one-shot HSE06 on r2SCAN+rVV10 orbitals and geometries predicts that a Pca2_1 ZrO2 (101) slab in vacuum (5 cation layers) (bulk P ∥ c, clean slab) (remark: this method missed its lab check; it may have no barrier to the lower form; only metastable; the k-mesh can miss a band edge) has a bulk-referenced ionization potential of the positively polarized surface of 6.53 eV and an ionization energy from the bulk VBM at the negative polar surface of 7.92 eV.

DFT (PBEsol) predicts that the band of the wag of SiH2 bonded to two O (mixed with the antisymmetric Si-O stretch of O bonded to Ga and Si; one mode per cell) at the reacting site after the step O-H* + O-SiH2(NEt2)* → (O)2SiH2* + HNEt2 (earlier: SiH2(NEt2)2 binds at O-H and loses NEt2 as HNEt2) on OH-terminated amorphous InGaZnO4 (6.9 OH nm⁻²) (1.2 nm² surface cell) (remark: not checked against measurements; one small patch, and a learned potential made the glass; the product may have lower forms) has an integrated IR absorption intensity per cell, polarised along the surface normal of 0.1 km/mol.

rev-vdW-DF2 gives the band of the O-H stretch of hydrogen-bonded OH bonded to two Hf (one mode per cell) at the reacting site before the step O-H* + AlEt3 → O-AlEt2* + C2H6 on hydroxylated m-HfO2(-111) with 2.3 terminal and 2.3 bridging OH groups per nm² (1.3 nm² surface cell) a mean bond length ⟨r⟩ of the stretching bonds of 1.012 angstrom.

hybrid DFT (HSE06) gives a Be–Zr defect pair (Be_Ga–Zr_Ga) in beta-Ga2O3 in C2/m (lowest-energy structure taken separately for each charge) (remark: the supercell may bias an open shell's anisotropy; not checked against measurements) a formation energy change ΔE_form at the VBM for defect charge +1 and a -1.5% hydrostatic change in cell volume of 28 meV, a formation energy change ΔE_form at the VBM for defect charge +1 and a +1.5% hydrostatic change in cell volume of -32 meV, a change in defect formation energy at -2% biaxial strain in the (001) plane for charge state +1, with the Fermi level at the VBM of -3 meV, a change in defect formation energy at +2% biaxial strain in the (001) plane for charge state +1, with the Fermi level at the VBM of 81 meV, a ΔE_f (q = +1, E_F = E_VBM) at -1% strain under uniaxial stress along [100] of -2 meV and a ΔE_f (q = +1, E_F = E_VBM) at +1% strain under uniaxial stress along [100] of 4 meV.

hybrid DFT (HSE06) predicts that an O vacancy near the interface between amorphous Al2O3 and bixbyite In2O3(001), Al2O3 on top (site 2.5 Å deep in the bixbyite In2O3 layer from interface 2, bound to 4 In atoms) (remark: one site in one model; this method missed its lab check) has an effective correlation energy U for defect charge q = +1 of 0.06 eV.

r2SCAN+rVV10 gives a shorted capacitor of polar (Pca21) Hf0.5Zr0.5O2 (001) between RuAl(110) electrodes (8 cation planes thick, ordered alloy, CsCl-type RuAl strained to fit the film, abrupt single-domain model, polarization counted from cubic fluorite, with 1/2 O removed and 1/2 N added for each outermost cation at its top interface, polarized away from the top interface, at the interface that the polarization points away from) (remark: not checked against measurements) a number of contacts from film Zr to electrode Ru, normalized by interface area of 5.0 per nm², a shortest contact distance between film Zr and electrode Ru atoms of 2.72 angstrom, an average Zr–Ru contact length (Zr in the film, Ru in the electrode) of 3.16 angstrom, a number of contacts from film Hf to electrode Ru, normalized by interface area of 6.3 per nm², a shortest contact distance between film Hf and electrode Ru atoms of 2.76 angstrom and an average Hf–Ru contact length (Hf in the film, Ru in the electrode) of 3.27 angstrom.

harmonic transition-state theory on optB88-vdW//rev-vdW-DF2 predicts that the reaction HCl* + O* → OH* + Cl* on Al/Cu-terminated η2-CuAl(001) (axes b < c < a) (remark: the same calculation in rev-vdW-DF2 missed its lab check on barriers) has a log10 k_fwd (s⁻¹ per site, unit coverages) at 200 °C of 11.8, a log10 k_fwd (s⁻¹ per site, unit coverages) at 300 °C of 12.0, a log10 k_fwd (s⁻¹ per site, unit coverages) at 400 °C of 12.2 and a log10 of the reverse reaction rate per site in s⁻¹ at unit coverages and 300 °C of -0.6.

r2SCAN ΔSCF on r2SCAN+rVV10 geometries predicts that an O atom (in C12H9Co2O6; bonded to C; one of 3 alike) of reacted dicobalt hexacarbonyl tert-butylacetylene (split into C12H9Co2O6 (on N and Si) and H (on N)) on clean β-Si3N4(0001) slab (0.67 nm⁻² coverage) (remark: its lab check passed, but had no case like this; the surface is metastable, as it has a lower form; other products may be lower; less sure, as electrons probably drifted into a level that the hole pulls down) has a BE(O 1s) relative to E_vac of the surface prior to adsorption (single-line experimental calibration) of 538.42 eV.

hybrid DFT (HSE06) predicts that H interstitial near the amorphous La2O3/amorphous SiO2 interface (4.0 Å from interface 1 in a-La2O3, coordinated by 1 La and 1 O in the +1 charge state and by 3 La in the -1 charge state) (remark: one site in one model; the H stays a proton, with its electrons on the stack's own atoms; a charge may be bound only by the small cell; this method missed its lab check) has an isotropic La-139 hyperfine coupling constant of the atom with the largest spin density, charge state 0 of 154.9 MHz.

r2SCAN ΔSCF on r2SCAN+rVV10 geometries gives a C atom (in CO; bonded to O, and to O and C of the surface) of reacted CO (turned into C2H3O (with CH3 from the slab, on O)) on (101) surface of α-cristobalite SiO2 with OCH3 at a coverage of 4.9 nm⁻² (0.61 nm⁻² coverage) (remark: not checked against measurements; other products may be lower) a C 1s CLS in the initial-state approximation, relative to C bonded to O in isolated CO molecules of 0.34 eV.

PBE0-D3(BJ) on r2SCAN+rVV10 geometries predicts that the reaction Si-N + HBr → Si-Br + H-N of one molecule with one Si-N bond in silicon-rich amorphous SiN:H containing 13 at.% hydrogen (modeled as Si52N56H16) (at one 1.82 Å bond picked as typical, with the attacked Si bonded to 3 N and 1 Si, and the leaving N to 3 Si at angles of 104° and 113° to the bond) (remark: the glass is a bond-switching model) has a calculated zone-centre energy gap of the cell prior to the molecule's arrival of 4.09 eV.

LAK on r2SCAN geometries gives a Zn atom (bonded to 4 O; to 3 O without the defect; 3.68 Å from the defect) at an O vacancy holding two H (charge 0; as two H on metals; the missing O was bonded to 3 In and 1 Zn; nearest metals In at 2.1 Å, In at 2.1 Å, Zn at 2.3 Å, In at 2.5 Å and Zn at 2.9 Å) in amorphous oxide with a metal composition of In:Ga:Zn = 3:1:1 (remark: such values missed their lab check; a learned potential made the glass) a zinc-67 quadrupolar coupling C_Q of 39.4 MHz.

RPBE gives a single Ti adatom on Ni(111) under 1.5% of biaxial tension a nearest Ni neighbor distance at the minimum-energy binding site of 2.22 angstrom, an adatom height at the lowest-energy site, relative to the outermost atom of the clean surface of 1.59 angstrom, a Bader charge at the most stable site of 1.04 e, an abs(m_s) of the adatom from Hirshfeld partitioning, lowest-energy adsorption site of 0.40 μ_B and an E_hcp − E_fcc of -0.101 eV.

ωB97M-V/SMD//B3LYP-D4 gives the aqueous cleavage of the Si-N bond of SiF3-NHSiF3 (a cluster model of silicon nitride) by OH⁻ (3 further explicit waters, etchant at 1 mol/L, associative path) (remark: this method missed its lab check; in ωB97M-V/SMD it lies below a neighboring minimum, so is no barrier from that side) a Gibbs free energy of TS2 (Si–O bond formation) relative to the separated reactants at 25 °C of -68.3 kJ mol⁻¹.

r2SCAN+rVV10//rev-vdW-DF2 gives dissociation of adsorbed Si2H6 into 2 adsorbed SiH3 on the Si-terminated Mo3Si(110) surface precovered with 8.9 Si per nm² (supercell area of 1.35 nm²) (remark: the same calculation in rev-vdW-DF2 missed its lab check on clean surfaces' barriers) an energy barrier for the surface reaction from the adsorbed initial state of 0.67 eV, a reverse activation barrier from the separately adsorbed products of 2.11 eV and an energy of the activated complex relative to the reactant in the gas phase of 0.25 eV.

hybrid DFT (HSE06) predicts that a Ga vacancy near the interface of SiO2 on GaN(1-100) (6.3 Å into the GaN from interface 1, at a site bonded to 4 N) (remark: one site in one model; a metastable level; the defect moves or rebonds away from this site; this method missed its lab check; includes rebonding) has a defect level above the GaN VBM for a change of charge from +3 to +2 with atoms frozen in the initial-state geometry of 2.00 eV, a Franck-Condon relaxation energy in charge state +2 after the vertical transition from +3 of 1.09 eV, a defect level above the GaN VBM for a change of charge from +2 to +3 with atoms frozen in the initial-state geometry of -0.33 eV, a Franck-Condon relaxation energy in charge state +3 after the vertical transition from +2 of 1.24 eV and a mass-weighted atomic displacement on charge capture or emission, ΔQ (+3/+2) of 11.6 amu^½ Å.

DFT (PBEsol) gives a 2-atom Nb cluster on bare cubic TaN(100), distorted (lowest form found, unreacted with the surface) (remark: the same calculation in r2SCAN+rVV10 missed its lab check; a soft, vacancy-free slab, unlike the real crystal) a per-atom energy with the bulk metal as zero of 1.72 eV.

DFT (r2SCAN) predicts that GaAlAs2 (P-4m2) with a substitutional Be concentration of 6.8×10²⁰/cm³ (6.25% of Ga lattice sites) (non-SOC calculation, ordered alloy host at its undoped r2SCAN lattice constants, periodic neutral impurity array) (remark: not checked against measurements) has a dopant-induced VB edge shift (host-core reference) of 0.056 eV, a spectral weight P_Km(k) of the valence band edge state of 99 %, a Be character at the top of the valence band of 0.6 %, an energy shift of the bottom of the conduction band on doping, with the cores of the host atoms lined up of 0.079 eV, a Bloch character retained by the conduction band edge of 95 % and a Be contribution to the conduction band minimum of 0.5 %.

PBEsol ΔSCF on r2SCAN geometries predicts that a P–vacancy defect pair (P_Ge–V_Ge) in α-quartz GeO2 in P3121 (charge -1, atom: P with 4 O at 1.47 to 1.60 Å, part of the defect) (remark: such values missed their lab check, which had only other elements) has a P 2p core-level binding energy shift relative to substitutional P on the Ge site in charge state +1 of -2.76 eV.

PBEsol on rescaled r2SCAN geometries predicts that the Ga-O pair (Ga on Si's site and O off-centre on a vacant Ni site) in NiSi in Pnma (MnP type structure, 96-site supercell, 2.03 Å apart, on lattice sites 2.31 Å apart, sharing no host neighbours, O beside 2 Si) (remark: not checked against measurements; may include binding to the vacancy beside O) has an E_bind (> 0 attractive, < 0 repulsive) of 0.096 eV.

DFT (r2SCAN) predicts that Au_Zr substitutional defect in amorphous Zr41Si11N48 (averaged over the different sites) (remark: not checked against measurements; a learned potential made the glass; some hops don't start from their lowest state; sites were chosen for an easy hop of the host's atom) has a hopping barrier to a neighbouring vacant Zr site of 0.33 eV.

DFT (r2SCAN) predicts that O interstitial near the amorphous HfO2/amorphous SiO2 interface (site in a-HfO2 at 3.4 Å from interface no. 2, bound to 2 O in the +2 state and to 4 Hf in the -2 state, Fermi energy at the a-HfO2 valence band edge, vs. O2 molecules) (remark: one site in one model; not checked against measurements) has a ΔE_f, charge state 0 of 0.72 eV and a ΔE_f, charge state -1 of 2.42 eV.

r2SCAN+rVV10 predicts that adsorbed OH on an unsupported MoSe2 monolayer (not dissociated, surface concentration 0.66E14 cm-2) (remark: at best metastable, as a reacted form is lower in r2SCAN+rVV10) has an E_def(surface) of 0.02 eV, a distortion energy of the adsorbate, E_dist,ads of 0.00 eV, an interaction energy between the deformed adsorbate and the deformed surface of -0.62 eV, an adsorption energy contribution from nonlocal vdW correlation of -0.10 eV, a change in zero-point vibrational energy on adsorption of 0.09 eV and a highest harmonic wavenumber of the adsorbate of 3734 cm-1.

DFT (r2SCAN) gives a regular O atom near the interface of Si4O5N2 on Si(001) (0.5 Å into the amorphous Si4O5N2 from interface 2, total charge +1, reaction: H in a bond of the channel → H on the interface's O) (remark: one path at one site in one model; not checked against measurements) an energy barrier from the initial state to the transition state of 1.51 eV, an E_TS − E_FS of 0.94 eV and a ΔE = E_final − E_initial of 0.57 eV.